crystal; space group; functional; remark; energy of mixing from TaMoN2 and TaWN2 in the P-6 structure [meV/atom]
Ta3Mo2WN6; P3; rVV10; doubtful: it includes the strain energy of another functional's geometry; -1.867